DFT results

When the reaction Ti(cyclo[CCHCHCHCH])(Cp)* → Ti(Cp)* + cyclo[CCHCHCHCH]* on Al-terminated Al3Ti(110) is calculated with rev-vdW-DF2 (remark: this method missed its lab check), the transition-state energy relative to the adsorbed reactant is 0.57 eV.
When *SiCH₃ → *CH₃ + *Si over Ir(111) is calculated with optB88-vdW//rev-vdW-DF2 (remark: the same calculation in rev-vdW-DF2 missed its lab check), the transition-state energy relative to the adsorbed reactant is 1.50 eV.
When CH$_{3}$C(O)CHC(CH$_{2}$)O(a) → CH$_{2}$C(O)CHC(CH$_{2}$)O(a) + H(a) on the Rh(111) facet is calculated with RPBE//rev-vdW-DF2, the transition-state energy relative to the adsorbed reactant is 0.52 eV.
When the dissociation step *CHCHO → *HCO + *CH on the (0001) facet of Ru is calculated with r²SCAN+rVV10//rev-vdW-DF2 (remark: the same calculation in rev-vdW-DF2 missed its lab check), the transition-state energy relative to the adsorbed reactant is 0.44 eV.
When splitting of chemisorbed SiF$_{3}$CH$_{3}$ into adsorbed SiF$_{2}$CH$_{3}$ and a fluorine adatom on Si-terminated NiSi$_{2}$(111) is calculated with rev-vdW-DF2 (remark: this method missed its lab check), the transition-state energy relative to the adsorbed reactant is 1.18 eV and the TS energy vs. gas-phase reactant is 0.91 eV.
When the reaction Si2H6* → SiH3SiH2* + H* on Si-terminated CoSi2(111) precovered with 3.6 CO per nm² (surface cell area 1.12 nm²) is calculated with rev-vdW-DF2 (remark: this method missed its lab check on clean surfaces' barriers), the transition-state energy relative to the adsorbed reactant is 0.55 eV, the E$_{TS}$ − E(separately adsorbed products) is 1.10 eV and the TS energy vs. gas-phase reactant is 0.15 eV.
When splitting of chemisorbed SiBr$_{2}$ into adsorbed SiBr and a bromine adatom on Si-terminated Mo$_{3}$Si(110) is calculated with RPBE//rev-vdW-DF2, the transition-state energy relative to the adsorbed reactant is 0.29 eV and the TS energy vs. gas-phase reactant is -1.44 eV.
We ran RPBE//rev-vdW-DF2 on HCOOH* dissociation to COOH* + H* on Br/Mo(110) with 5.3 Br atoms/nm² (surface cell area 1.12 nm²) (remark: the layer rearranges into a higher form than its reference, and a lower one may exist; the barrier may be too high, as the path starts above the reactants' lowest state; the reactant is unbound in this method, so this means little) and found that its transition-state energy relative to the adsorbed reactant is 0.27 eV.
We ran optB88-vdW//rev-vdW-DF2 on the surface dissociation step CH$_{2}$CHCH* + * → CHCHCH* + H* on Al/Ni-terminated NiAl(110) (remark: the same calculation in rev-vdW-DF2 missed its lab check) and found that its transition-state energy relative to the adsorbed reactant is 0.68 eV.
We ran r²SCAN+rVV10//rev-vdW-DF2 on the reaction RuO(OH)* → RuO2* + H* on Ru/Si-terminated CsCl-type RuSi(110) (remark: the same calculation in rev-vdW-DF2 missed its lab check) and found that its transition-state energy relative to the adsorbed reactant is 1.37 eV.
We ran r²SCAN+rVV10//rev-vdW-DF2 on CHCHCCHCH(a) → CHCHCCHC(a) + H(a) on the Ni(111) facet (remark: the same calculation in rev-vdW-DF2 missed its lab check) and found that its transition-state energy relative to the adsorbed reactant is 0.75 eV.
We ran optB88-vdW//rev-vdW-DF2 on the reaction Ni(CH3NC(CH3)NCH2)(Me-amd)* → Ni(Me-amd)* + CH3NC(CH3)NCH2* on Ni/Si-terminated NiSi(111) (Me-amd: N,N'-dimethylacetamidinate) (remark: the same calculation in rev-vdW-DF2 missed its lab check; the barrier may be far too high, as the path may not begin at the reactant's lowest pose) and found that its transition-state energy relative to the adsorbed reactant is 1.00 eV.
When the reaction Al(CH3CH(CH2)CH3)Cl* → AlCl* + CH3CH(CH2)CH3* on Al-terminated θ-CuAl2(001) is calculated with RPBE//rev-vdW-DF2, the transition-state energy relative to the adsorbed reactant is 0.60 eV.
We ran rev-vdW-DF2 on the reaction HfCl* → Hf* + Cl* on Si-terminated HfSi(210) (axes b < c < a) (remark: this method missed its lab check) and found that its transition-state energy relative to the adsorbed reactant is 1.15 eV.
We ran optB88-vdW//rev-vdW-DF2 on SiCl$_{3}$N(CH$_{3}$)$_{2}$* → N(CH$_{3}$)$_{2}$* + SiCl$_{3}$* on Si-terminated NbSi$_{2}$(10$\bar{1}$2) (remark: the same calculation in rev-vdW-DF2 missed its lab check) and found that its transition-state energy relative to the adsorbed reactant is 1.22 eV and its TS energy vs. gas-phase reactant is 0.39 eV.
When the reaction Hf(NH)I* → HfNI* + H* on Hf/N-terminated HfN(100) is calculated with r²SCAN+rVV10//rev-vdW-DF2 (remark: the same calculation in rev-vdW-DF2 missed its lab check; the program warned about an electronic state; the barrier may be too low, as DFT didn't follow the whole path), the transition-state energy relative to the adsorbed reactant is 1.08 eV.
We ran rev-vdW-DF2 on the surface reaction CH$_{2}$NH(ad) → CH$_{2}$(ad) + NH(ad) on Si-terminated MoSi$_{2}$(10$\bar{1}$1) (hexagonal phase) (remark: this method missed its lab check) and found that its transition-state energy relative to the adsorbed reactant is 1.40 eV and its TS energy vs. gas-phase reactant is -0.73 eV.
When Ta(CH$_{3}$)$_{3}$Cl* → Ta(CH$_{3}$)$_{2}$Cl* + CH$_{3}$* on Al-terminated Al$_{3}$Ta(110) is calculated with RPBE//rev-vdW-DF2, the transition-state energy relative to the adsorbed reactant is 0.52 eV.
When SiCl₂CH₃* decomposition to SiClCH₃* + Cl* on the Si termination of C49-TiSi₂(021) in the a < c < b cell setting is calculated with RPBE//rev-vdW-DF2 (remark: the saddle is mainly another motion than the bond's breaking), the transition-state energy relative to the adsorbed reactant is 0.55 eV.
We ran r²SCAN+rVV10//rev-vdW-DF2 on the surface dissociation step Al(CH$_{3}$)$_{2}$Cl$_{2}$* + * → Al(CH$_{3}$)$_{2}$Cl* + Cl* on Al/Sc-terminated Al$_{3}$Sc(111) (remark: the same calculation in rev-vdW-DF2 missed its lab check) and found that its transition-state energy relative to the adsorbed reactant is 0.12 eV.
When the reaction Ti(NH)F2* → Ti(HF)NF* on N/Ti-terminated TiN(100) is calculated with RPBE//rev-vdW-DF2, the transition-state energy relative to the adsorbed reactant is 2.84 eV.
We ran RPBE//rev-vdW-DF2 on splitting of chemisorbed CH$_{3}$CHCHC(CH$_{3}$)O into adsorbed CH$_{3}$CCHC(CH$_{3}$)O and a hydrogen adatom on Al-terminated RuAl(100) and found that its transition-state energy relative to the adsorbed reactant is 1.23 eV and its TS energy vs. gas-phase reactant is -0.37 eV.
When cyclo[CH$_{2}$CH$_{2}$CH$_{2}$CH$_{2}$CH$_{2}$CH]* + * → cyclo[CH$_{2}$CH$_{2}$CH$_{2}$CH$_{2}$CHCH]* + H* over Co(0001) is calculated with RPBE//rev-vdW-DF2, the transition-state energy relative to the adsorbed reactant is 0.41 eV.
When the ring-opening step cyclo[CCCH$_{2}$CHCHCHCHCH]* -> CH$_{2}$CHCHCHCHCHCC* on the Cu(111) surface is calculated with optB88-vdW//rev-vdW-DF2 (remark: the same calculation in rev-vdW-DF2 missed its lab check), the transition-state energy relative to the adsorbed reactant is 0.66 eV.